Relaxed structures from a DFT study of interstitial O near the interface of ZrO2/SiO2 on Si(001)

They can include metastable forms and reference structures, such as a clean host or a free molecule. Learned potentials proposed many of the starting structures, and made any amorphous part.

A periodic cell (H4O131Si122Zr33, charge -2), relaxed in r2SCAN:
290
Lattice="10.8885 0 0 0 10.8885 0 1.0815 -0.3679 38.1182" pbc="T T T"
O 2.858 2.747 0.141
O 8.318 8.13 0.198
Si 4.04 3.87 0.296
Si 9.463 9.285 0.285
Si 1.602 1.746 0.436
Si 2.004 7.058 0.403
Si 4.102 9.396 0.43
Si 7.204 6.987 0.514
Si 7.516 1.812 0.589
Si 9.187 3.592 0.62
Si 2.832 0.065 1.627
Si 0.244 8.163 1.561
Si 8.488 0.036 1.735
Si 5.677 2.797 1.663
Si 3.037 5.476 1.736
Si 8.315 5.402 1.808
Si 5.635 8.211 1.756
Si 0.109 2.78 1.867
Si 4.275 1.395 2.991
Si 9.787 6.812 3.017
Si 1.532 9.549 3.014
Si 1.566 4.174 3.087
Si 4.344 6.821 3.145
Si 7.035 9.591 3.063
Si 9.789 1.314 3.212
Si 6.929 4.121 3.167
Si 5.631 0.046 4.401
Si 2.932 2.756 4.394
Si 2.913 8.208 4.402
Si 8.405 8.186 4.387
Si 0.26 -0.034 4.51
Si 8.348 2.727 4.452
Si 0.22 5.509 4.457
Si 5.648 5.483 4.544
Si 1.606 1.393 5.806
Si 6.979 1.389 5.798
Si 4.254 4.102 5.817
Si 9.73 4.114 5.787
Si 1.567 6.87 5.803
Si 7.051 6.857 5.815
Si 9.736 9.521 5.815
Si 4.281 9.565 5.781
Si 8.36 0.023 7.13
Si 0.206 2.747 7.144
Si 2.914 5.495 7.15
Si 2.949 0.041 7.18
Si 5.634 2.75 7.162
Si 8.39 5.478 7.172
Si 0.205 8.185 7.19
Si 5.656 8.21 7.152
Si 9.718 1.378 8.501
Si 1.555 4.138 8.492
Si 7.007 4.108 8.51
Si 4.292 6.833 8.518
Si 1.573 9.555 8.53
Si 7.021 9.571 8.511
Si 4.308 1.4 8.551
Si 9.728 6.835 8.554
Si 2.928 2.806 9.85
Si 5.686 0.031 9.888
Si 11.056 0 9.869
Si 8.352 2.736 9.871
Si 5.661 5.472 9.877
Si 11.094 5.469 9.881
Si 2.948 8.206 9.894
Si 8.359 8.221 9.897
Si 1.537 1.42 11.123
Si 9.716 4.1 11.209
Si 1.56 6.84 11.23
Si 6.98 6.868 11.242
Si 7.031 1.368 11.286
Si 4.284 4.149 11.257
Si 4.368 9.539 11.251
Si 9.687 9.575 11.314
Si 2.953 0.101 12.423
Si 11.031 2.671 12.525
Si 8.37 5.506 12.544
Si 5.625 2.727 12.598
Si 2.996 5.596 12.608
Si 11.08 8.182 12.619
Si 5.652 8.154 12.718
Si 8.365 0.057 12.753
Si 1.584 4.091 13.686
Si 7.018 4.12 13.849
Si 1.638 9.635 13.771
Si 4.277 1.326 13.949
Si 9.722 6.798 14.007
Si 9.677 1.488 14.094
Si 7.024 9.536 14.146
Si 4.319 6.817 14.158
Si 2.629 2.553 15.078
Si 11.044 5.199 15.113
Si 0.51 0.246 15.168
Si 3.279 8.731 15.178
Si 5.083 10.389 15.231
Si 8.585 3.399 15.496
Si 8.223 7.92 15.499
O 1.575 1.416 15.605
Si 6.513 5.436 15.716
O 10.134 3.979 15.752
O 6.881 7.032 15.768
H 0.955 5.898 16.152
O 3.051 3.337 16.447
O 7.857 4.724 16.374
H 5.335 -0.057 16.636
O 8.148 2.234 16.596
O 11.214 10.283 16.581
O 2.486 8.636 16.664
O 5.316 5.222 16.816
O 8.913 8.102 17.003
Si 1.303 9.368 17.511
Si 2.584 3.383 17.989
O 10.088 5.931 18.045
Si 7.871 2.684 18.119
O 1.066 3.965 18.139
Si 9.814 7.515 18.221
O 11.238 8.279 18.247
O 6.377 3.306 18.327
Si 5.332 4.54 18.264
O 2.674 1.899 18.611
O 9.221 3.484 18.628
O 3.792 4.222 18.704
Si 10.504 4.497 18.682
O 2.017 10.241 18.685
O 7.712 1.346 18.999
O 5.942 5.54 19.401
Si 2.084 0.727 19.527
O 9.054 7.734 19.683
O 0.568 1.19 19.927
O 6.71 10.031 20.046
Si 7.608 0.482 20.327
O 10.757 4.754 20.267
O 9.166 0.133 20.68
O 2.955 0.546 20.884
Si 6.393 5.13 20.897
Si 10.456 0.959 21.147
O 7.847 4.504 21.195
Si 9.231 7.959 21.279
Zr 6 8.739 21.339
O 5.313 4.075 21.535
O 6.363 6.591 21.623
O 7.073 1.209 21.667
O 10.402 8.917 21.68
O 3.295 5.693 21.789
Zr 9.766 4.423 21.867
O 10.094 2.354 21.966
O 4.149 8.177 21.997
O 9.366 6.555 22.142
O 7.875 8.522 22.088
O 2.849 3.102 22.23
Si 3.923 4.29 22.291
O 1.56 7.599 22.279
O 11.194 0.254 22.418
Si 3.037 7.115 22.494
O 5.425 10.22 22.622
Zr 3.146 0.976 22.809
O 11.325 4.778 23.233
Zr 0.718 9.174 23.223
Zr 7.61 6.578 23.404
O 2.617 9.9 23.375
Zr 6.613 0.822 23.568
O 4.91 1.895 23.63
O 1.649 1.774 23.892
O 3.9 4.495 23.957
O 8.885 4.834 24.037
O 6.488 4.955 23.957
Zr 10.468 1.501 24.053
O 8.446 1.955 24.081
O 3.364 7.129 24.161
O 5.913 7.564 24.159
Zr 4.473 9.157 24.221
Zr 1.875 3.791 24.261
Zr 10.448 5.986 24.839
O 11.487 7.797 24.807
O 10.655 10.563 24.844
O 8.748 7.426 24.876
O 6.271 10.112 24.958
Zr 5.055 5.891 25.116
O 3.751 0.274 25.178
Zr 7.548 3.573 25.152
O 10.992 3.058 25.358
O 6.6 1.648 25.618
O 1.399 5.434 25.592
Zr 4.539 2.176 25.776
O 2.72 3.006 26.042
O 5.622 3.983 26.108
O 3.752 8.712 26.148
Zr 2.164 7.278 26.155
O 6.718 6.255 26.466
O 8.608 9.748 26.627
O 3.78 5.983 26.668
O 9.798 5.974 26.725
Zr 6.793 -0.242 26.847
Zr 8.312 7.576 26.882
Zr 10.529 10.373 26.92
O 1.488 0.756 27.016
O 1.316 9.102 27.018
Zr 3.071 10.444 27.019
O 8.028 3.722 27.062
O 9.943 1.429 27.157
Zr 0.959 2.707 27.261
O 4.761 0.875 27.472
O 6.497 8.811 27.702
Zr 6.519 4.884 28.037
O 10.008 7.955 28.125
O 1.888 6.828 28.213
O 7.301 1.103 28.324
O 10.415 3.906 28.348
O 2.256 3.745 28.483
Zr 8.919 2.455 28.554
O 4.905 3.685 28.663
Zr 3.391 5.441 28.667
O 8.05 6.169 28.699
Zr 9.986 5.86 28.885
O 5.233 6.386 29.019
O 2.84 9.63 29.018
O 10.634 10.324 29.046
Zr 0.871 8.506 29.137
Zr 5.616 1.841 29.34
O 0.884 1.86 29.543
Zr 5.798 8.321 29.55
O 7.315 3.432 29.568
O 5.427 10.488 29.848
O 3.721 1.479 30.033
O 11.051 6.967 30.292
Zr 2.348 2.944 30.38
O 9.251 1.836 30.478
O 2.863 5.105 30.559
O 7.417 8.211 30.561
Zr 3.599 10.336 30.693
Zr 10.896 0.471 30.777
O 9.564 4.633 30.93
O 4.451 8.467 31.103
O 0.996 9.369 31.064
O 5.857 2.472 31.428
Zr 7.928 3.225 31.579
O 1.963 0.877 31.803
O 1.06 3.662 31.885
Si 7.718 8.403 32.135
Si 10.586 4.494 32.161
O 3.531 3.374 32.25
O 7.079 4.934 32.255
Zr 11.182 7.89 32.336
O 9.181 7.857 32.417
O 9.88 0.048 32.489
O 2.426 7.208 32.462
O 7.449 9.946 32.525
Si 4.851 2.584 32.702
Zr 2.531 5.17 32.668
O 7.824 1.696 32.844
O 11.234 5.82 32.808
O 3.198 9.837 32.912
O 6.523 7.578 32.957
Si 8.408 0.229 33.133
O 4.272 1.111 33.099
Si 2.755 0.481 33.187
O 4.747 5.929 33.181
Zr 4.088 7.963 33.178
O 9.768 3.601 33.283
Si 6.394 5.928 33.293
O 5.458 3.305 34.038
O 11.208 8.729 34.144
O 1.928 0.785 34.508
O 2.421 5.205 34.636
O 7.211 5.819 34.701
O 8.263 0.057 34.758
Si 9.99 3.442 34.936
O 3.412 7.612 35.036
O 11.515 2.886 35.273
O 9.26 7.47 35.436
O 3.492 2.545 35.517
O 8.795 2.509 35.459
O 9.651 4.915 35.501
Si 1.963 1.958 35.639
Si 5.12 2.799 35.568
Si 10.753 8.149 35.573
O 6.204 1.569 35.723
Si 8.496 6.06 35.678
Si 2.432 6.455 35.661
Si 7.817 1.242 35.764
O 11.815 6.988 35.946
O 5.445 3.814 36.803
O 10.803 9.24 36.802
O 1.873 1.266 37.1
O 2.86 5.885 37.119
O 7.861 6.007 37.17
O 8.163 0.782 37.261
H 5.826 9.594 37.33
H 10.754 3.638 37.406
O 4.101 7.891 38.067

A periodic cell (H4O131Si122Zr33), relaxed in HSE06:
290
Lattice="10.8885 0 0 0 10.8885 0 1.0815 -0.3679 38.1182" pbc="T T T"
O 2.861 2.727 0.174
O 8.324 8.117 0.231
Si 4.041 3.848 0.295
Si 9.47 9.267 0.281
Si 1.605 1.725 0.432
Si 2.011 7.051 0.387
Si 4.107 9.392 0.434
Si 7.208 6.975 0.511
Si 7.518 1.798 0.587
Si 9.184 3.575 0.631
Si 2.835 0.054 1.633
Si 0.249 8.147 1.556
Si 8.491 0.02 1.727
Si 5.679 2.781 1.665
Si 3.037 5.462 1.724
Si 8.314 5.388 1.812
Si 5.638 8.198 1.753
Si 0.11 2.762 1.863
Si 4.277 1.384 2.99
Si 9.789 6.799 3.009
Si 1.532 9.535 3.008
Si 1.566 4.163 3.074
Si 4.344 6.807 3.133
Si 7.037 9.579 3.055
Si 9.788 1.298 3.202
Si 6.927 4.109 3.164
Si 5.634 0.034 4.391
Si 2.931 2.747 4.382
Si 8.35 2.713 4.439
Si 0.221 5.495 4.445
Si 2.914 8.195 4.389
Si 8.407 8.174 4.374
Si 5.646 5.473 4.535
Si 0.26 10.841 4.499
Si 1.606 1.38 5.789
Si 6.983 1.376 5.785
Si 4.253 4.093 5.803
Si 9.733 4.098 5.771
Si 7.054 6.845 5.801
Si 1.569 6.857 5.788
Si 9.736 9.508 5.8
Si 4.284 9.551 5.764
Si 8.365 0.012 7.113
Si 0.208 2.732 7.128
Si 5.636 2.744 7.139
Si 2.914 5.483 7.135
Si 5.658 8.198 7.134
Si 2.951 0.027 7.159
Si 8.395 5.463 7.151
Si 0.207 8.174 7.168
Si 4.307 1.394 8.519
Si 9.718 1.369 8.486
Si 1.554 4.125 8.473
Si 7.008 4.099 8.488
Si 4.291 6.824 8.497
Si 9.735 6.824 8.529
Si 1.569 9.547 8.506
Si 7.025 9.559 8.489
Si 5.69 0.032 9.85
Si 2.927 2.789 9.825
Si 11.057 -0.009 9.851
Si 8.351 2.729 9.852
Si 5.663 5.465 9.851
Si 11.096 5.456 9.861
Si 2.946 8.198 9.868
Si 8.367 8.208 9.87
Si 1.54 1.407 11.103
Si 4.303 4.122 11.223
Si 9.707 4.101 11.187
Si 1.554 6.844 11.207
Si 6.988 6.856 11.212
Si 4.354 9.558 11.2
Si 7.029 1.359 11.26
Si 9.696 9.555 11.287
Si 2.956 0.097 12.415
Si 11.037 2.68 12.491
Si 8.368 5.503 12.539
Si 5.617 2.694 12.591
Si 2.971 5.53 12.561
Si 11.067 8.156 12.611
Si 8.35 0.031 12.716
Si 5.7 8.214 12.653
Si 1.576 4.072 13.695
Si 1.639 9.608 13.734
Si 6.984 4.119 13.827
Si 4.264 1.318 13.954
Si 9.698 1.446 14.016
Si 9.71 6.79 14.008
Si 4.18 6.998 13.966
Si 7.029 9.539 14.151
Si 2.626 2.548 15.093
Si 11.04 5.2 15.104
Si 0.513 0.241 15.187
Si 5.109 10.413 15.248
Si 3.276 8.801 15.251
Si 8.212 7.905 15.502
O 1.572 1.404 15.593
Si 8.57 3.46 15.562
O 10.139 3.942 15.684
O 6.838 7.024 15.669
Si 6.552 5.426 15.76
H 0.929 5.881 16.165
O 7.914 4.787 16.396
O 3.022 3.337 16.454
H 5.373 -0.042 16.648
O 8.161 2.259 16.603
O 11.199 10.276 16.572
O 2.472 8.668 16.693
O 5.329 5.236 16.811
O 8.866 8.044 17.014
Si 1.271 9.384 17.548
Si 2.57 3.386 18.007
O 10.087 5.922 18.079
Si 7.875 2.67 18.151
O 1.061 3.982 18.157
O 11.204 8.279 18.227
O 6.387 3.32 18.27
Si 5.336 4.544 18.275
Si 9.787 7.5 18.252
O 2.651 1.902 18.618
O 9.225 3.477 18.621
O 3.796 4.224 18.685
Si 10.504 4.495 18.737
O 1.971 10.265 18.706
O 7.669 1.345 19.019
O 5.953 5.526 19.406
Si 2.061 0.749 19.564
O 9.053 7.747 19.705
O 11.441 1.215 19.96
O 6.694 10.032 20.078
O 10.736 4.731 20.311
Si 7.59 0.48 20.361
O 9.157 0.157 20.673
O 2.94 0.57 20.903
Si 6.394 5.147 20.921
Si 10.436 0.977 21.178
O 7.839 4.503 21.206
Si 9.225 7.965 21.31
Zr 6.001 8.755 21.393
O 5.297 4.112 21.549
O 6.375 6.615 21.622
O 7.066 1.2 21.703
O 10.393 8.915 21.719
O 3.279 5.727 21.793
Zr 9.741 4.43 21.921
O 10.074 2.367 21.996
O 4.156 8.198 21.988
O 7.875 8.529 22.116
O 9.343 6.553 22.152
O 2.854 3.128 22.256
Si 3.908 4.331 22.308
O 1.571 7.647 22.286
O 11.158 0.26 22.442
Si 3.041 7.15 22.502
O 5.424 10.232 22.674
Zr 3.129 1.005 22.828
Zr 0.724 9.194 23.243
O 11.302 4.774 23.266
Zr 7.605 6.605 23.435
O 2.626 9.93 23.385
Zr 6.595 0.839 23.605
O 4.878 1.889 23.669
O 1.636 1.797 23.872
O 3.879 4.547 23.963
O 6.489 4.989 23.965
Zr 10.463 1.518 24.079
O 8.437 1.969 24.107
O 8.876 4.854 24.051
O 3.372 7.172 24.166
O 5.907 7.589 24.168
Zr 1.87 3.808 24.286
Zr 4.465 9.18 24.254
O 11.488 7.809 24.809
Zr 10.445 6.004 24.857
O 8.749 7.424 24.897
O 10.659 10.593 24.862
O 6.252 10.144 24.998
Zr 5.054 5.904 25.123
O 3.731 0.284 25.222
Zr 7.532 3.593 25.16
O 11.016 3.047 25.381
O 6.588 1.67 25.621
O 1.397 5.456 25.588
Zr 4.548 2.168 25.822
O 2.732 2.999 26.029
O 5.61 3.988 26.082
Zr 2.166 7.289 26.162
O 3.731 8.737 26.16
O 6.72 6.254 26.47
O 8.623 9.746 26.645
O 3.777 6.001 26.659
O 9.802 5.981 26.732
Zr 6.832 -0.251 26.874
Zr 8.323 7.564 26.904
Zr 10.542 10.396 26.933
O 1.49 0.758 27.019
O 1.308 9.107 27.029
O 8.011 3.729 27.058
Zr 3.051 10.444 27.052
O 9.951 1.436 27.181
Zr 0.961 2.702 27.287
O 4.733 0.886 27.478
O 6.51 8.822 27.709
Zr 6.523 4.894 28.036
O 10.002 7.928 28.149
O 1.922 6.852 28.212
O 7.28 1.124 28.313
O 10.41 3.904 28.347
O 2.267 3.746 28.476
Zr 8.91 2.468 28.554
O 4.931 3.666 28.629
Zr 3.388 5.447 28.66
O 8.051 6.165 28.691
Zr 9.981 5.854 28.896
O 5.231 6.382 29.003
O 2.819 9.663 29.038
O 10.643 10.317 29.032
Zr 0.858 8.5 29.142
Zr 5.62 1.862 29.357
O 0.907 1.859 29.539
O 7.319 3.438 29.571
Zr 5.801 8.316 29.553
O 5.427 10.482 29.821
O 3.744 1.494 30.048
O 11.067 6.941 30.275
O 9.258 1.836 30.447
Zr 2.358 2.945 30.376
O 2.888 5.088 30.54
O 7.408 8.215 30.556
Zr 3.631 10.348 30.69
Zr 10.901 0.466 30.763
O 9.57 4.618 30.941
O 4.462 8.475 31.084
O 0.941 9.35 31.055
O 5.866 2.475 31.426
Zr 7.937 3.229 31.577
O 1.964 0.855 31.786
O 1.081 3.67 31.865
Si 7.731 8.405 32.126
O 3.538 3.38 32.238
Si 10.604 4.484 32.162
O 7.094 4.919 32.272
Zr 11.181 7.874 32.332
O 2.442 7.202 32.443
O 9.193 7.854 32.387
O 9.894 0.072 32.467
O 7.476 9.947 32.515
Si 4.849 2.583 32.694
Zr 2.542 5.173 32.651
O 7.843 1.701 32.822
O 11.255 5.813 32.791
O 6.542 7.578 32.947
O 3.216 9.834 32.885
Si 8.427 0.236 33.119
O 4.267 1.11 33.072
Si 2.757 0.47 33.171
O 4.766 5.941 33.166
Zr 4.092 7.955 33.16
O 9.806 3.592 33.291
Si 6.41 5.932 33.291
O 5.448 3.289 34.037
O 11.204 8.707 34.133
O 1.938 0.778 34.495
O 2.443 5.215 34.611
O 8.28 0.063 34.742
O 7.221 5.827 34.702
Si 10.012 3.431 34.941
O 3.432 7.619 35.014
O 11.533 2.873 35.296
O 9.279 7.451 35.448
O 3.505 2.515 35.53
O 8.819 2.496 35.459
O 9.654 4.897 35.508
Si 1.975 1.934 35.638
Si 5.128 2.776 35.564
Si 2.457 6.461 35.637
Si 10.767 8.133 35.566
O 6.223 1.562 35.714
Si 8.506 6.048 35.678
Si 7.834 1.238 35.755
O 11.844 6.99 35.938
O 5.447 3.78 36.812
O 10.81 9.216 36.806
O 1.89 1.237 37.099
O 2.885 5.893 37.099
O 7.873 5.998 37.172
O 8.168 0.784 37.259
H 5.834 9.595 37.341
H 10.746 3.627 37.419
O 4.101 7.895 38.086

A periodic cell (H4O131Si122Zr33, charge -1, net moment 1 μB), relaxed in HSE06:
290
Lattice="10.8885 0 0 0 10.8885 0 1.0815 -0.3679 38.1182" pbc="T T T"
O 2.861 2.724 0.161
O 8.323 8.115 0.218
Si 4.039 3.846 0.302
Si 9.468 9.265 0.288
Si 1.605 1.724 0.439
Si 2.01 7.051 0.395
Si 4.105 9.388 0.443
Si 7.207 6.975 0.518
Si 7.515 1.796 0.596
Si 9.181 3.572 0.638
Si 2.834 0.052 1.641
Si 0.247 8.146 1.563
Si 8.488 0.017 1.734
Si 5.676 2.779 1.673
Si 3.034 5.46 1.73
Si 8.313 5.388 1.817
Si 5.637 8.196 1.761
Si 0.109 2.76 1.868
Si 4.274 1.382 2.999
Si 9.788 6.798 3.017
Si 1.53 9.534 3.017
Si 1.565 4.161 3.083
Si 4.343 6.804 3.141
Si 7.036 9.576 3.065
Si 9.787 1.296 3.209
Si 6.926 4.108 3.171
Si 5.633 0.032 4.401
Si 2.93 2.745 4.392
Si 8.349 2.713 4.447
Si 2.914 8.193 4.398
Si 8.406 8.172 4.385
Si 0.22 5.494 4.454
Si 5.645 5.471 4.545
Si 0.258 10.84 4.509
Si 1.606 1.379 5.8
Si 6.982 1.374 5.794
Si 4.253 4.089 5.815
Si 9.732 4.098 5.781
Si 7.053 6.843 5.811
Si 1.569 6.855 5.797
Si 4.283 9.55 5.775
Si 9.735 9.506 5.812
Si 8.363 0.011 7.124
Si 0.206 2.732 7.138
Si 2.913 5.482 7.144
Si 5.658 8.198 7.145
Si 2.951 0.027 7.171
Si 5.635 2.739 7.153
Si 8.393 5.463 7.164
Si 0.207 8.171 7.18
Si 4.306 1.391 8.537
Si 9.717 1.367 8.495
Si 1.552 4.126 8.484
Si 7.008 4.096 8.5
Si 4.291 6.823 8.507
Si 9.732 6.825 8.544
Si 1.571 9.545 8.518
Si 7.022 9.561 8.502
Si 2.926 2.792 9.836
Si 5.689 0.029 9.872
Si 11.056 -0.011 9.858
Si 8.351 2.726 9.863
Si 5.662 5.463 9.86
Si 11.092 5.455 9.872
Si 2.948 8.197 9.878
Si 8.366 8.212 9.884
Si 1.537 1.407 11.111
Si 4.297 4.127 11.234
Si 9.712 4.091 11.2
Si 1.558 6.836 11.214
Si 6.991 6.852 11.221
Si 4.363 9.542 11.224
Si 7.033 1.358 11.279
Si 9.693 9.563 11.303
Si 2.956 0.093 12.411
Si 11.027 2.658 12.506
Si 8.366 5.495 12.537
Si 5.627 2.713 12.593
Si 2.978 5.551 12.57
Si 11.079 8.165 12.608
Si 8.369 0.045 12.739
Si 5.688 8.181 12.672
Si 1.574 4.074 13.677
Si 1.63 9.629 13.749
Si 7.008 4.113 13.849
Si 4.271 1.321 13.938
Si 9.717 6.789 13.996
Si 4.232 6.924 14.038
Si 9.671 1.485 14.079
Si 7.031 9.529 14.14
Si 2.624 2.545 15.071
Si 11.035 5.189 15.094
Si 0.505 0.246 15.154
Si 3.269 8.78 15.197
Si 5.097 10.397 15.22
Si 8.598 3.36 15.489
Si 8.22 7.902 15.493
O 1.578 1.403 15.583
O 10.14 3.952 15.707
O 6.877 6.996 15.716
Si 6.579 5.394 15.756
H 0.933 5.883 16.144
O 3.026 3.338 16.438
O 7.903 4.691 16.398
H 5.355 -0.058 16.624
O 8.162 2.21 16.604
O 11.206 10.285 16.562
O 2.487 8.668 16.672
O 5.34 5.228 16.807
O 8.886 8.072 17.007
Si 1.288 9.388 17.511
Si 2.573 3.395 17.983
Si 7.877 2.684 18.119
O 10.089 5.938 18.074
O 1.065 3.991 18.151
Si 9.806 7.52 18.232
O 11.225 8.29 18.226
O 6.378 3.306 18.296
Si 5.337 4.538 18.259
O 2.649 1.915 18.61
O 9.222 3.487 18.622
O 3.795 4.227 18.679
Si 10.5 4.502 18.703
O 1.984 10.264 18.688
O 7.7 1.369 19.03
O 5.947 5.523 19.404
Si 2.058 0.75 19.53
O 9.076 7.761 19.702
O 11.436 1.209 19.943
O 6.701 10.05 20.079
O 10.733 4.737 20.29
Si 7.596 0.503 20.356
O 9.152 0.159 20.712
O 2.933 0.58 20.883
Si 6.385 5.143 20.912
Si 10.446 0.98 21.17
O 7.833 4.517 21.228
Si 9.23 7.967 21.303
Zr 6.006 8.753 21.364
O 5.292 4.108 21.551
O 6.358 6.61 21.623
O 7.056 1.22 21.699
O 3.279 5.736 21.793
O 10.379 8.928 21.751
Zr 9.749 4.437 21.891
O 10.086 2.369 21.996
O 4.163 8.208 22.011
O 7.868 8.515 22.102
O 2.837 3.14 22.249
O 9.354 6.557 22.153
Si 3.901 4.335 22.301
O 1.575 7.66 22.285
O 11.195 0.275 22.432
Si 3.042 7.157 22.503
O 5.454 10.215 22.666
Zr 3.103 1.016 22.795
Zr 0.73 9.207 23.245
O 11.298 4.779 23.262
Zr 7.599 6.592 23.415
O 2.637 9.943 23.385
Zr 6.589 0.843 23.588
O 4.858 1.873 23.656
O 1.637 1.811 23.88
O 3.877 4.544 23.959
O 6.483 4.982 23.968
Zr 10.464 1.53 24.065
O 8.437 1.97 24.106
O 8.872 4.856 24.055
O 3.367 7.17 24.169
O 5.907 7.578 24.178
Zr 4.475 9.177 24.241
Zr 1.866 3.819 24.284
Zr 10.439 6.013 24.843
O 11.486 7.818 24.809
O 8.738 7.423 24.888
O 10.659 10.604 24.856
O 6.247 10.146 24.996
Zr 5.052 5.902 25.123
O 3.729 0.284 25.242
Zr 7.533 3.594 25.157
O 11.01 3.051 25.381
O 6.579 1.674 25.609
O 1.389 5.463 25.585
Zr 4.538 2.165 25.809
O 2.728 3.008 26.031
O 5.608 3.989 26.09
Zr 2.163 7.293 26.158
O 3.729 8.737 26.155
O 6.714 6.258 26.476
O 8.623 9.749 26.638
O 3.771 6.001 26.659
O 9.797 5.988 26.724
Zr 6.833 -0.244 26.864
Zr 8.32 7.565 26.892
Zr 10.543 10.402 26.926
O 1.49 0.762 27.024
O 1.308 9.112 27.029
O 8.008 3.731 27.059
Zr 3.054 10.444 27.052
O 9.95 1.439 27.184
Zr 0.96 2.706 27.281
O 4.733 0.899 27.483
O 6.506 8.834 27.707
Zr 6.519 4.896 28.035
O 10 7.932 28.144
O 1.917 6.856 28.211
O 7.279 1.129 28.308
O 10.408 3.909 28.344
O 2.261 3.751 28.477
Zr 8.909 2.473 28.553
O 4.925 3.677 28.64
Zr 3.385 5.451 28.66
O 8.05 6.166 28.69
Zr 9.98 5.86 28.888
O 5.226 6.391 29.003
O 2.819 9.661 29.044
O 10.64 10.321 29.029
Zr 0.853 8.503 29.141
Zr 5.616 1.866 29.352
O 0.903 1.864 29.543
Zr 5.798 8.323 29.55
O 7.316 3.439 29.571
O 5.425 10.49 29.824
O 3.739 1.498 30.048
O 11.062 6.944 30.272
O 9.254 1.836 30.446
Zr 2.355 2.95 30.375
O 2.884 5.093 30.541
O 7.405 8.219 30.555
Zr 3.63 10.353 30.693
Zr 10.898 0.468 30.761
O 9.568 4.617 30.942
O 4.464 8.481 31.087
O 0.933 9.353 31.056
O 5.863 2.478 31.426
Zr 7.933 3.23 31.577
O 1.961 0.855 31.786
O 1.079 3.671 31.867
Si 7.728 8.407 32.124
O 3.535 3.383 32.238
Si 10.6 4.484 32.163
O 7.091 4.922 32.271
Zr 11.178 7.876 32.334
O 2.439 7.204 32.442
O 9.19 7.855 32.384
O 9.891 0.076 32.467
O 7.474 9.948 32.515
Si 4.846 2.585 32.696
Zr 2.538 5.174 32.653
O 7.839 1.702 32.819
O 11.252 5.814 32.789
O 6.541 7.58 32.947
O 3.212 9.835 32.887
Si 8.425 0.239 33.121
O 4.263 1.11 33.067
Si 2.753 0.472 33.173
O 4.765 5.944 33.166
Zr 4.089 7.956 33.162
O 9.804 3.592 33.292
Si 6.409 5.934 33.293
O 5.446 3.29 34.038
O 11.197 8.709 34.132
O 1.934 0.779 34.495
O 2.444 5.219 34.61
O 8.277 0.066 34.742
O 7.219 5.829 34.702
Si 10.01 3.432 34.945
O 3.429 7.62 35.012
O 11.531 2.873 35.293
O 9.275 7.452 35.442
O 3.502 2.516 35.523
O 8.815 2.497 35.455
O 9.651 4.9 35.506
Si 1.973 1.933 35.643
Si 5.126 2.777 35.569
Si 2.455 6.463 35.642
Si 10.762 8.135 35.569
O 6.221 1.561 35.71
Si 8.503 6.049 35.683
Si 7.832 1.238 35.76
O 11.84 6.989 35.928
O 5.446 3.781 36.812
O 10.81 9.215 36.806
O 1.89 1.235 37.1
O 2.881 5.897 37.1
O 7.869 5.999 37.173
O 8.168 0.786 37.26
H 5.829 9.592 37.348
H 10.734 3.616 37.42
O 4.101 7.892 38.083
